Al0.375Ga0.625P0.8125Sb0.1875/GaAs0.75P0.125Sb0.125 on GaAs(001)
functional: HSE06 + spin-orbit coupling
conduction-band edge of GaAs0.75P0.125Sb0.125 above that of Al0.375Ga0.625P0.8125Sb0.1875: -0.054 eV
valence-band edge of Al0.375Ga0.625P0.8125Sb0.1875 above that of GaAs0.75P0.125Sb0.125: -0.369 eV
computed Eg(Al0.375Ga0.625P0.8125Sb0.1875): 1.608 eV
computed Eg(GaAs0.75P0.125Sb0.125): 1.185 eV

Hg0.125Cd0.875S0.9375Se0.0625–MgS0.5625Se0.1875Te0.25 heterointerface on InP(001)
functional: HSE06 + spin-orbit coupling
conduction-band edge of MgS0.5625Se0.1875Te0.25 above that of Hg0.125Cd0.875S0.9375Se0.0625: 1.554 eV
valence-band edge of Hg0.125Cd0.875S0.9375Se0.0625 above that of MgS0.5625Se0.1875Te0.25: -0.290 eV
computed Eg(Hg0.125Cd0.875S0.9375Se0.0625): 1.786 eV
computed Eg(MgS0.5625Se0.1875Te0.25): 3.049 eV